Simulation summary

DFT (r2SCAN) predicts that TiNbCN [P4/mmm, tetragonal] has a heat of formation of -1.23 eV per atom.

DFT (r2SCAN) predicts that Li₃In₁₇N₁₈ (0 1 0) [Cm, monoclinic] has a surface energy of 1.45 J m⁻².

DFT (r2SCAN) predicts that Ni₄GeSi [Pnma, orthorhombic] has a heat of formation of -0.40 eV per atom.

HSE06, as a correction to r²SCAN+rVV10 gives HgGa₂S₄ (1 1 0) [I-4, tetragonal] (remark: a learned potential puts a cut that couldn't be used 0.12 J/m² lower) a HSE06 ionization potential of 7.55 eV and an electron affinity (EA) from the HSE06 hybrid functional of 4.76 eV.

DFT (r2SCAN) gives Zr6AgAu2 [Fmmm] an incompressibility of 121 GPa.

hybrid DFT (HSE06) predicts that MoB₆O₁₂ [R-3, rhombohedral] has a calculated bandgap of 3.88 eV.

r²SCAN+D4 gives Bi₄O₇ [P-1, triclinic] a modulus of elasticity in shear of 43 GPa and a tensile modulus of 110 GPa.

hybrid DFT (HSE06) predicts that delafossite PrCuO₂ (remark: 4f levels left out) has a calculated lowest direct bandgap of 3.81 eV and a calculated band-gap energy (incl. SOC) of 3.65 eV.

hybrid DFT (HSE06) predicts that K2BaAuBO3 [P63/mmc] has a calculated lowest direct bandgap of 2.99 eV and a calculated band-gap energy (incl. SOC) of 2.90 eV.

G0W0@r²SCAN gives Cs₁₀Mg₇Zn₃As₁₀ [P-4m2, tetragonal] a calculated G₀W₀ quasiparticle band gap of 1.53 eV.

DFT (r2SCAN) gives Ti₁₆WRu₁₅ [Fm-3m, cubic] a calculated density of 8.83 g/cc, an E_compound − E_competing phases of 7 meV per atom, an E_coh of 6.33 eV per atom and a total DOS at the Fermi energy of 0.25 per eV per atom.

DFT (r2SCAN) predicts that ThFeGe₂ [P2₁/m, monoclinic] has an atomic volume of 19.2 A^3/atom.